Compound, Space group, Case, Method, Remark, Result
second TS of Si-N bond scission by H3PO4 in aqueous solution (SiF3-NHSiH3 cluster model of silicon nitride), -, "2 further explicit waters, etchant at 1 mol/L, associative path; at this point: H transfer", B3LYP-D4/C-PCM, -, r(Si–N_leaving) 1.781 Å; magnitude of the imaginary frequency ν‡ 697 cm-1
a-SiO2 (4.1 Si-CH3/nm²), -, "C atom (in a molecule with no bond to the surface; bonded to 3 H and N; one of 6 alike) of intact adsorbed HfCp(NMe2)3, coverage 0.69 per nm²", HSE06 ΔSCF on r2SCAN+rVV10 geometries, "not checked against measurements; one small patch, and a learned potential made the glass", carbon 1s binding energy relative to that of C bonded to 3 H and one N in cyclopentadienyl tris(dimethylamino)hafnium vapour -0.85 eV
bare Ru(0001) surface, -, "ordered monolayer of the carboxylic acid C8H8O2 (R-COOH → RCOO* + ½ H2, R = benzyl), 4.54 molecules per nm², 2 per cell", optB88-vdW on rev-vdW-DF2 geometries, not checked against measurements, reaction energy per molecule relative to the uncoated surface and gas-phase molecules (negative = favorable) -1.89 eV
gas-phase reaction Mo(MeCp)(CO)(NO) + Si(OH)(OSiH3)3 → MoH(OSi(OSiH3)3)(MeCp)(CO)(NO), -, second reactant: a molecular model of a lone silanol; surface modeled: silica, ωB97X-D3(BJ), the path may end in a higher isomer of the product, entropy change of the reaction at 298 K and 1 bar -227.8 J/(mol K); ΔZPE_rxn 0.4 kJ/mol
bilayer of a-HfO2 on top of a-In3GaZn2O8, -, O atom (bonded to 1 W at 1.78 Å and 1 Ga at 1.90 Å with an angle of 133°; bonded to the added W; 2.4 Å into the amorphous In3GaZn2O8 from the interface) at W on In's site with added H (charge +4; 4.5 Å into the amorphous In3GaZn2O8 from the interface) in a stack, PBEsol ΔSCF on HSE06 geometries, atoms' shifts narrowly missed their lab check; one small model of the interface; includes a wider rearrangement of the stack, "O 1s CLS vs. mean BE inside defect-free a-In3GaZn2O8 1.44 eV; initial-state component of the O 1s binding-energy shift, referenced to the average peak position inside the pristine a-In3GaZn2O8 1.54 eV; ΔBE(O 1s), final-state component, w.r.t. avg. BE inside defect-free a-In3GaZn2O8 -0.10 eV"
bare Pt(111) surface, -, "ordered monolayer of the carboxylic acid C7H5F9O2 (R-COOH → RCOO* + ½ H2, R = 1H,1H,2H,2H-perfluorohexyl), 3.75 molecules per nm², 1 per cell", BEEF-vdW on rev-vdW-DF2 geometries, not checked against measurements, reaction energy per molecule relative to the uncoated surface and gas-phase molecules (negative = favorable) -0.37 eV; bare-surface work function Φ_0 5.91 eV
Ge-doped cubic BN (F-43m) with 3.12% of the B sites substituted (2.7×10²¹ cm⁻³), -, "periodic array of neutral dopants, at the undoped r2SCAN lattice, no spin-orbit coupling", LAK on r2SCAN geometries, not checked against measurements, "ΔE_V on doping (host-core aligned) -0.071 eV; band-unfolding weight of the VBM state 98 %; percentage contribution of germanium to the valence band maximum (VBM) 0.9 %; CBM energy of the doped crystal relative to the pristine CBM, after alignment at the host cores -0.266 eV; spectral weight P_Km(k) of the conduction band edge state 98 %; germanium character of the conduction band edge 9.7 %"
adsorbate-free monoclinic HfO2(001) surface, -, "ordered monolayer of the carboxylic acid C12H24O3 (R-COOH → RCOO* + H*, R = 11-hydroxyundecyl, H* on a surface anion), 3.79 molecules per nm², 1 per cell", optB88-vdW on rev-vdW-DF2 geometries, this kind of calculation missed its lab check; such changes were mostly too negative; the surface may rebuild to a lower form; includes a rearrangement of the surface, "work function change upon coating (vacuum level shift, no band bending) -1.83 eV"
tantalum hemicarbide (Ta2C), "P-3m1, #164", "vacancy-assisted osmium migration, on Ta's site, paired with a vacancy of Ta", optB86b-vdW on r2SCAN geometries, the same calculation in r2SCAN missed its lab check, activation energy for diffusion with a frozen-in vacancy concentration 2.77 eV
amorphous In-Ga-Zn oxide (In:Ga:Zn = 2:3:1), -, "O atom (bonded to 3 In and 1 Ga; 3.15 Å from the defect) at an O vacancy holding one H (charge +1; as H on metal; the missing O was bonded to 2 In and 2 Ga; nearest metals In at 2.1 Å, Ga at 2.2 Å, Ga at 2.4 Å, In at 2.5 Å and Zn at 2.9 Å)", DFT-r2SCAN, such values missed their lab check; a learned potential made the glass, NQCC C_Q for ¹⁷O 3.20 MHz; electric field gradient asymmetry parameter 0.22
amorphous In-Ga-Zn oxide (In:Ga:Zn = 2:1:3), -, "O atom (of a hydroxyl; neighbours Zn at 2.05 Å (which has 4 O), In at 2.20 Å (6 O), In at 2.50 Å (6 O); H at 0.970 Å; 0.97 Å from the defect) at interstitial H (charge +1; as a hydroxyl; nearest metals Zn at 2.4 Å, In at 2.5 Å, Zn at 2.7 Å, In at 2.7 Å and Ga at 3.0 Å)", LAK with a full core hole on r2SCAN geometries, such values missed their lab check; a learned potential made the glass; includes a lasting rearrangement of the glass, defect-induced shift of the same atom's O K-edge onset 1.61 eV; change in oxygen K-edge X-ray absorption centroid energy from that of the same atom without the defect 0.61 eV
H/Si(100)-(2×1) at 1 ML coverage (one H on each dimerized Si), -, "band of the skeletal bend at C bonded to two C and O (mixed with the skeletal bend at Ir bonded to four O and Si; the 4th highest in wavenumber of 4 such; 2 modes per cell) at the reacting site after the step Si-H* + Ir(acac)3 → Si-Ir(acac)2* + Hacac, 1.2 nm² cell", r2SCAN+rVV10, not checked against measurements; the product may have lower forms, "integrated IR absorption intensity per cell, polarised along the surface normal 0.0 km/mol"
hydroxylated (0001) slab of wurtzite ZnO (bridging OH: 5.6 nm⁻²), -, "surface O atom (bonded to Zn, and to Ga of the adsorbate; accepting an H bond from O; 0.6 Å above the adsorbate-free surface's top heavy atom) beside the adsorbed product of the step O-Ga(NMe2)2* + H2O → O-Ga(NMe2)(OH)* + HNMe2 (earlier: Ga(NMe2)3 monomer binds at O-H and loses NMe2 as HNMe2), coverage 0.92 per nm²", r2SCAN ΔSCF on r2SCAN+rVV10 geometries, "its lab check passed, but had no case like this; the slab has an unscreened polarization field; the slab's own field lowers the top's lines by roughly 0.2 eV against the substrate's; the product may have lower forms", "E_B(O 1s) (adsorbate-free surface E_vac = 0, calibrated to one experimental line) 532.14 eV; O 1s binding energy shift relative to the substrate peak -1.14 eV; initial-state contribution to the substrate-referenced oxygen 1s binding-energy shift -1.45 eV"
amorphous InGaZnO_x (In/Ga/Zn molar ratio 5/1/3), -, "O atom (bonded to 3 In and 1 Zn; 2.88 Å from the defect) at an O vacancy (charge 0; the missing O was bonded to 1 In, 1 Ga and 1 Zn; nearest metals Ga at 1.4 Å, Zn at 1.6 Å, In at 2.1 Å, Zn at 3.3 Å and Zn at 3.4 Å)", DFT-r2SCAN, not checked against measurements; a learned potential made the glass; with the core hole its sign may differ, O 1s BE shift (initial state only) vs. mean O BE of the defect-free film 0.15 eV; initial-state chemical shift of the O 1s XPS binding energy from the same atom's defect-free value 0.13 eV
anatase TiO2(001) without adsorbates, -, "etch step *TiCl3 + HCl(g) → *TiCl3-Cl + H (on 1 Cl) (HCl splitting its H-Cl bond; once the site has reacted with 3 HCl), 1.28 nm² cell", r2SCAN+rVV10, "the saddle covers only a later part of the step; the surface is metastable, as it has a lower form", "r(Ti-Cl) at the TS, bond formed 2.70 Å; Cl-H separation at the saddle point (bond broken in the reaction) 1.35 Å; lower limit of the imaginary vibrational frequency at the transition state 60 cm-1"
Zr-doped wurtzite AlN with Zr on 6.25% of cation sites and charge-compensating vacancies on 2.08% of cation sites, -, "(0001) film at -3% biaxial strain, one quasi-random Al44Zr3N48 cell, uniform polarization reversal through the layered hexagonal structure", DFT-PBEsol, not checked against measurements, "ferroelectric switching energy barrier 511.9 meV per formula unit; reaction energy of polarization switching, E_final − E_initial, without dopant rearrangement 0.2 meV per formula unit; spontaneous polarization P_s (half the switched charge along c) 141.8 μC/cm²"
"thermal ALD of Ir on Ir(100) from Ir(MeCp)(chd), then NH3", -, "doses: 10 Pa for 2 s then 100 Pa for 10 s, with 5 s purges, chd: 1,3-cyclohexadiene", a mean-field microkinetic model on r2SCAN+rVV10//rev-vdW-DF2 (worse than guessing on published processes), "this model missed its lab check; depends on steps whose barriers are unknown; the precursor already loosens a ligand as it lands; the model has no sink for the precursor's carbon, so any that stays limits growth; self-limited growth", net Ir deposition per ALD cycle at 400 °C 0.64 atoms/nm²
AbbA BccB → AbbA CaaC sliding of GaSe-type In2SeTe (Te-In-In-Se from the bottom) on GaSe-type In2SeTe (Se-In-In-Te from the bottom), -, "sites lettered from the bottom, anions in capitals", DFT (LDA), not checked against measurements; the LDA lacks long-range dispersion, interlayer E_bind 11.01 meV/Å^2
product complex of the gas-phase protolysis TaH2(NH2)Cp2 + NH3 → TaH(NH2)2Cp2 + H2, -, singlet, PBE0-D3(BJ)//ωB97X-D3(BJ), not checked against measurements, ΔH(298 K) relative to separated reactants 19.7 kJ/mol
zinc-blende ZnSe, -, "substitutional nitrogen on the selenium site, charge -1, no free-carrier scattering, 1e20 defects/cm³, 300 K, relaxation-time approximation", PBEsol (partly with r2SCAN force constants) + T-matrix and Boltzmann transport, the same calculation in r2SCAN missed its lab check on dopants that give free carriers; the defect's scattering is probably a little low, phonon frequency at 50% cumulative lattice thermal conductivity 1.1 THz; phonon mean free path ℓ at which the normalised accumulated κ is 50% 210 nm
amorphous InGaZnO_x (In/Ga/Zn molar ratio 1/4/1), -, "Ga atom (bonded to 4 O; 3.78 Å from the defect) at interstitial H (charge +1; as a hydroxyl; nearest metals Zn at 2.4 Å, Ga at 2.6 Å, In at 2.7 Å, Ga at 2.9 Å and Ga at 3.3 Å)", LAK on r2SCAN geometries, such values missed their lab check; a learned potential made the glass, ⁷¹Ga QCC (C_Q) 22.4 MHz
the reaction ScCp2* → Sc(cyclo[CCHCHCHCH])(Cp)* + H* on Sc/Si-terminated ScSi(010) (axes c < a < b), -, -, harmonic transition-state theory on rev-vdW-DF2, this method missed its lab check on barriers, "log10 of the forward rate constant in s⁻¹ at 200 °C 7.0; log10 of the forward rate constant in s⁻¹ at 300 °C 8.1; log10 of the forward rate constant in s⁻¹ at 400 °C 8.8; log10(k_rev/s⁻¹) at 300 °C, per site at unit coverages 4.5"
HZO (HfZrO4), "Pc, #7", "vacancy–vacancy complex (V_O–V_O), on the O site with 2 Hf + 1 Zr neighbours at a mean 2.11 Å and the O site with 2 Hf + 2 Zr neighbours at a mean 2.19 Å, net spin 1 μB at charge -1 and 0 μB at charge -2, in a metastable form at charge -1", HISS, one charge is never the lowest (negative U), generalised configuration coordinate offset ΔQ between the -1 and -2 charge states 4.98 amu^½ Å; maximum atomic displacement between charge states -1 and -2 0.45 Å
nickel monoaluminide (NiAl), "Pm-3m, #221", "silicon atoms randomly occupying aluminum lattice sites, 6.1 per 100 lattice sites, or 12% of the Al sites", DFT-PBEsol, -, typical spacing from one silicon atom to the closest other silicon atom 3.64 Å; typical shortest Si–Al distance for each Si atom 2.84 Å; typical shortest Si–Ni distance for each Si atom 2.38 Å; typical spacing from one aluminum atom to the closest other aluminum atom 2.82 Å; typical shortest Al–Ni distance for each Al atom 2.46 Å; typical spacing from one nickel atom to the closest other nickel atom 2.77 Å
glassy Al2O3, -, "one triplet O2 molecule, at one cell's lowest site, centred 2.36 Å from the nearest atom of the undisturbed glass, closest contact O to Al 2.37 Å", r2SCAN+rVV10, not checked against measurements; a learned potential made the glass; the search can miss sites where the gas takes an electron or reacts, "solution energy (relative to the free gas, negative if bound) 0.42 eV; vibrational zero-point contribution to the solution energy E_sol 0.05 eV"
wurtzite gallium nitride, -, "boron–fluorine complex (B_Ga–F_i), charge -1, C3v symmetry, local vibrational mode: the 2nd highest of 7", DFT-r2SCAN, -, harmonic vibrational frequency 829 cm-1; harmonic wavenumber ν̃ after ¹¹B → ¹⁰B isotope substitution of the defect boron atom 833 cm-1; harmonic wavenumber after ¹⁴N → ¹⁵N isotope substitution at an N site 2.16 Å from the defect F atom 823 cm-1
glassy InGaZnO4, -, "reaction Zn-O + H2 → Zn-H + H-O of one molecule with one Zn-O bond, at one 2.05 Å bond picked as typical, with the attacked Zn bonded to 5 O, and the leaving O to 2 In and 2 Zn at angles of 94°, 101° and 118° to the bond, with the molecule beside it, before it reacts", r2SCAN+rVV10, a learned potential made the glass, attacked-Zn Bader charge 1.32 e; net Bader charge on the departing O -1.25 e; QTAIM charge of the molecule's attacking H atom 0.02 e; QTAIM charge of the transferred H atom -0.06 e
zircon-type hafnium silicate, -, "substitutional nickel on the hafnium site, charge -2, spin 1, about C2v symmetry, nucleus: Si with 4 O at 1.61 to 1.64 Å, 3.71 Å from the atom with the most spin, mean of 2 alike", DFT-HSE06, the isotropic part lacks core polarization, ²⁹Si A-tensor principal component of least magnitude -1.04 MHz; ²⁹Si A-tensor principal component of second-largest magnitude -1.13 MHz; largest-magnitude principal value of the ²⁹Si hyperfine tensor -2.37 MHz
aqueous wet-etch step in which two HF together break the W-O bond of the WO3 model WO2(OH)-OWO2OH, -, "3 further explicit waters, etchant at 1 mol/L, its parts already together, a path on which the metal first binds the new group", PBE0-D3(BJ)/SMD//B3LYP-D4, "this method missed its lab check; includes the metal's uptake of water; the metal may hold too few waters; forms with a further bridge, which can be much lower, were left out", Gibbs free energy change from the separated reactants to the product complex at 25 °C -21.3 kJ/mol
wurtzite aluminum nitride, "P63mc, #186", "sulfur–zinc complex (S_N–Zn_Al), charge +1, spin 1/2, about Cs symmetry, nucleus: Al with 4 N at 1.89 Å, 2.87 Å from the atom with the most spin", r2SCAN on HSE06 geometries, the isotropic part lacks core polarization, a_iso(²⁷Al) 4.99 MHz; b(²⁷Al) = (A_∥ − A_iso)/2 0.36 MHz
tetragonal strontium titanate, "I4/mcm, #140", "substitutional iridium on the titanium site, charge +2, spin 3/2, about C1 symmetry, nucleus: O with 2 Ti at 1.91 to 2.01 Å and 2 Sr at 2.70 to 2.72 Å, 4.31 Å from the atom with the most spin, mean of 6 alike", DFT-HSE06, some of the distortion may be the host's own, ¹⁷O Fermi contact term -0.33 MHz; ¹⁷O dipolar hyperfine coupling T (A∥ = a_iso + 2T) -0.52 MHz; e²qQ/h for ¹⁷O -1.01 MHz; asymmetry parameter η 0.30; ∫(ρ↑ − ρ↓) dV over the atom's Voronoi cell 0.007 electrons; p-projected spin magnetization within the atom's PAW sphere 0.006 electrons
"4H-SiC(000-1), with one H on each top C atom, after replacing 12.2 H per nm² by Cl", -, "reaction H(surface) + HCl(g) → Cl(surface) + H2(g), 0.98 nm² cell", rev-vdW-DF2//r2SCAN+rVV10, "r2SCAN+rVV10 missed its lab check on metals; a rebuilt layer, which a real surface needn't reach; on the hexagonally stacked one of this polytype's two terraces", "cumulative average reaction energy up to this coverage, starting from zero 0.62 eV; incremental reaction energy, averaged from 9.2 per nm² up to this coverage 0.10 eV"